Computed values

- trigonal Zr4S3Se2Te3 (space group No. 156): r2SCAN+rVV10 formation energy -1.30 eV per atom
- rhombohedral Sc2SSe2 (space group No. 166): r2SCAN (remark: doubtful: it includes the strain energy of another functional's geometry) formation energy -1.98 eV per atom
- trigonal Sr2GeSe3 (space group No. 164): PBEsol formation energy -1.40 eV per atom
- ZnGaAlS3O (space group P1): HSE06 formation energy -1.27 eV per atom
- Fr3TeSe (space group P-6): PBEsol formation energy -0.93 eV per atom
- cubic Pd3Rh (space group No. 221): MACE-MPA-0 (machine-learned potential) formation energy 0.07 eV per atom
- orthorhombic LaPtNi (space group No. 74): PET-OMat-S (machine-learned potential) formation energy -0.74 eV per atom
- tetragonal Ga4SnSb2Se (space group No. 121): vdW-DF-cx formation energy -0.14 eV per atom
- NbW2CN2 (space group Cm): optB86b-vdW (remark: doubtful: it includes the strain energy of another functional's geometry) formation energy -0.69 eV per atom
- orthorhombic Ba2Ag6SnPb (space group No. 38): r2SCAN formation energy -0.26 eV per atom
- monoclinic Cu2CdSiS2Se2 (space group No. 5): WC (remark: doubtful: it includes the strain energy of another functional's geometry) formation energy -0.44 eV per atom
- hexagonal TaVB4 (space group No. 191): PBEsol formation energy -0.76 eV per atom
- orthorhombic Ti3InN (space group No. 65): r2SCAN+D3(BJ) formation energy -1.00 eV per atom
- rhombohedral La2PtSe (space group No. 166): LDA formation energy -1.50 eV per atom
- rhombohedral YPdAu4 (space group No. 160): HSE06 formation energy -0.59 eV per atom
- rhombohedral Hf2Ta3Pt (space group No. 166): PBEsol formation energy -0.35 eV per atom